Computed values

compound  space group  case  method  remark  result
AlBAs2  C2/m, #12  -  rev-vdW-DF2  -  volume per atom 17.7 Å³/atom
AlBNP  P-6m2, #187  -3% strain applied along the [11-20] axis  PBE+D3(BJ)  doubtful: the gap is so narrow that the bands may be crossed or inverted  calculated smallest valence-to-conduction band gap at the same k-point 0.450 eV
ordered RbCaCl2.5Br0.5  Cmmm, #65  -  LDA (VWN)  -  m_e* 0.40 m_e
KNi2PBr  I4mm  at 2 GPa  DFT-PBE  -  volume per atom 19.6 Å³/atom
B2NP  P3m1, #156  -  DFT-PBEsol  -  softest optical mode frequency at q = 0 (negative if unstable) 266.2 cm⁻¹
Ru2Rh  C2/c, #15  -2.4% strain applied along the [001] axis  rVV10  -  density of states N(E) averaged over approximately E_F ± 0.2 eV 0.883 states/eV per atom
SnCP2H5I3  Amm2, #38  -  DFT (r2SCAN)  doubtful  cell length c 10.28 Å
Cr3PO7  R3m, #160  -  DFT (r2SCAN)  -  maximum site-projected spin moment 2.940 Bohr magnetons